Calculated properties

| compound | space group | case | observed | functional | remark | result |
|---|---|---|---|---|---|---|
| Ag | - | thin (001)-oriented layer, about 10 Å thick, with Ir for the outermost Ag | - | RPBE | - | net magnetic moment 0.51 μB per atom |
| gallium aluminum arsenide (Ga5Al2As7) | No. 8 | neutral gallium vacancy defect (site 4 of 5), 42-atom cell | - | r²SCAN | - | net spin moment of the cell 1.024 μB; largest spin moment on one atom 0.118 μB |
| tin magnesium oxide (SnMgO2) | No. 39 | two-dimensional structure, 1 layer | - | LDA | - | electron affinity 3.53 eV |
| cuprite Cu2O | - | neutral fluorine interstitial, 24-atom cell, O-rich | - | PBEsol | - | formation energy -1.74 eV |
| SnSSe | - | sheet | - | PBEsol | - | theoretical band gap 0.92 eV |
| orthorhombic Ag2SO4 | Fddd | (001) surface, 9.2 Å film | - | PBE | - | ionization potential 6.40 eV |
| rock-salt BrRb | No. 225 | neutral hydrogen interstitial, 32-atom cell | - | PW91 | - | net spin moment of the cell 1 μB; largest spin moment on one atom 0.655 μB |
| HfO2S6TiZr2 | No. 5 | - | - | PBEsol | doubtful: the cell and its end members may not have kept one structure | energy of mixing from HfZr2TiO8 and HfZr2TiS8 in the C222 structure 206.9 meV/atom |
| rock-salt ZrN | Fm-3m | (001) surface, 11.4 Å film | ZrN (Fm-3m): work function 3.9 eV | r²SCAN | - | work function 2.18 eV |
| tin sulfide (SnS2) | No. 227 | neutral copper interstitial, 24-atom cell | - | PBEsol | - | largest shift of a host atom 0.045 Å |
| B11 AgTi | - | (100) facet, 5.7 Å film | - | PET-OMAD-S (machine-learned potential) | - | surface energy 1.84 J/m² |
| Bi4ClO4P | No. 12 | - | - | PBE | - | lowest optical phonon at the zone centre (negative if imaginary) -31.69 cm⁻¹ |